Simulation summary

amorphous indium gallium zinc oxide with an atomic ratio of In:Ga:Zn = 2:3:1, O atom (bonded to 1 In and 2 Ga; to 2 In and 1 Ga without the defect; 3.29 Å from the defect) at an O vacancy holding two H (charge +2; as one H on metal and a hydroxyl; the missing O was bonded to 2 In and 2 Ga; nearest metals Ga at 1.9 Å, Ga at 2.4 Å, In at 2.5 Å, In at 3.0 Å and In at 3.4 Å); r2SCAN meta-GGA (remark: not checked against measurements; a learned potential made the glass; without the cell's charged background, about 0.2 eV higher per unit of positive charge; with the core hole its sign may differ); ΔEB(O 1s, initial state) with respect to the pristine-film O average 0.01 eV; initial-state contribution to the O 1s binding energy shift, referenced to the same atom with no defect present 0.39 eV
wurtzite GaN, Be-Mn pair (Be_Ga–Mn_Ga), charge -1, spin 2, about Cs symmetry, nucleus: Mn with 4 N at 1.92 to 2.04 Å, part of the defect and with the most spin; HSE06 hybrid DFT (remark: not checked against measurements); nuclear quadrupole coupling constant of ⁵⁵Mn 77.1 MHz; electric field gradient asymmetry parameter 0.73
amorphous In-Ga-Zn oxide (In:Ga:Zn = 1:3:6), O atom (neighbours Ga at 1.88 Å (which has 4 O), Zn at 2.00 Å (4 O), Zn at 2.04 Å (4 O), Zn at 2.10 Å (4 O)), defect-free, quenched sample 7, 1 eV broadening, energy scale calibrated to ZnO's measured peak; r2SCAN with half a core hole (remark: not checked against measurements; a learned potential made the glass); O K-edge peak absorption cross section (single peak) 1.50 Mb
La_Hf–V_O pair at the 180° (010) DW in polar o-phase Hf₀.₅Zr₀.₅O₂ (Pca2_1), wall of local Pbca symmetry (tetragonal pattern inverted, polar layers in registry), cations in alternating planes along c, charge state +1, defect at fractional (0, 0, 0) and (0.25, -0.25, 0.25) in the nonpolar parent cell, O site with CN = 3, 1 defect per 53 Å² of wall; HSE06 on r2SCAN+rVV10 geometries (remark: not checked against measurements; the defect's form is only metastable; a lower form, in which an atom hops or much of the host moves, isn't counted; uncorrected for its images' field, which can attract the wall); E_bind (defect–wall, positive when attractive) 0.063 eV
BN (P6₃/mmc, No. 194), layered hexagonal phase, uniaxial tensile stress along [101̄0], transverse stresses relaxed; r2SCAN+rVV10; min. B-N distance at max. stress (neighbors defined at zero strain) 1.46 angstrom; maximum B–N bond length at peak stress (bonds as defined in the unstrained crystal) 1.76 angstrom
bare W(110) surface, C atom (bonded to H and 2 C, and to 2 W of the surface; one of 2 alike) of intact adsorbed aniline, 0.88 nm⁻² coverage; PBEsol ΔSCF on r2SCAN+rVV10 geometries (remark: not checked against measurements); core-level C 1s binding-energy shift (relative to C bonded to H and 2 C in gaseous aniline, C-C 1.39 Å, the higher in binding energy of 2 such, after adding the adsorbate-free surface's work function) -0.53 eV
MgZn3Se4 (P-43m), Ca on Mg's site, an ordered alloy; HSE06 hybrid DFT; nearest-neighbour distance dNN of Ca (neighbour: Se), charge 0 2.74 angstrom; Ca off-site displacement, q = 0 0.02 angstrom
Al₂SiO₅ glass, reaction Al-O + HCl → Al-Cl + H-O of one molecule with one Al-O bond, single site chosen for a low-energy TS and product: bond length 1.7 Å, Al under attack bound to 4 O, departing O bound to 2 Al with a bond angle of 126°; PBE0-D3(BJ) on r2SCAN+rVV10 geometries (remark: the same calculation in r2SCAN+rVV10 missed its lab check on reaction energies; a learned potential made the glass; other bonds change too; the search is unsure in glasses with a metal; the molecule falls apart with no barrier; the attacked bond doesn't fully break); ΔE_rxn (vs. free molecule + empty glass, negative = favourable) -1.20 eV
amorphous Ga-Zn mixed oxide with a molar Ga-to-Zn ratio of 1:1, O atom (bonded to 4 Zn; 3.91 Å from the defect) at interstitial H (charge -1; as H on metal; nearest metals Ga at 1.5 Å, Zn at 2.8 Å, Zn at 2.9 Å, Ga at 3.1 Å and Ga at 3.2 Å); r2SCAN meta-GGA (remark: not checked against measurements; a learned potential made the glass; usually not the lowest form at this charge; without the cell's charged background, about 0.2 eV higher per unit of positive charge; with the core hole its sign may differ); ΔEB(O 1s, initial state) with respect to the pristine-film O average -0.07 eV; initial-state contribution to the O 1s binding energy shift, referenced to the same atom with no defect present -0.51 eV
amorphous In-Ga mixed oxide with a molar In-to-Ga ratio of 2:1, O atom (bonded to 2 In and 2 Ga; 2.57 Å from the defect) at an O vacancy holding two H (charge 0; as two H on metals; the missing O was bonded to 4 In; nearest metals In at 2.2 Å, In at 2.2 Å, In at 2.3 Å, In at 2.4 Å and Ga at 3.7 Å); r2SCAN meta-GGA (remark: such values missed their lab check; a learned potential made the glass); ¹⁷O C_Q 3.35 MHz; quadrupolar asymmetry parameter ηQ 0.52
bare monoclinic ZrO2(001), surface Zr atom (bonded to 5 O, and to O of the adsorbate; 0.9 Å below the adsorbate-free surface's top heavy atom) beside reacted MeOH (split into CH3O (on Zr) and H (on O)), coverage 0.93 per nm²; PBEsol ΔSCF on r2SCAN+rVV10 geometries (remark: its lab check passed, but had no case like this; the surface is metastable, as it has a lower form; other products may be lower; less sure for a transition metal in a compound); zirconium 3d5/2 core-electron binding energy shift (ΔCEBE) from the same level in the substrate 0.01 eV
H/Si(110) (H-capped everywhere but the reacting site), gain peak (mostly the Si-H stretch of SiH bonded to three Si; the higher in wavenumber of 2 such) in the infrared difference spectrum (after less before, reacting groups only, field normal to the surface, 20 cm-1 line width) of the step H2O(g) → OH* + H* (at two bonded surface atoms (bare Si and bare Si)), computational cell 1.3 nm² in area; r2SCAN+rVV10 (remark: the product may have lower forms); band position (harmonic approximation) 2150 cm^-1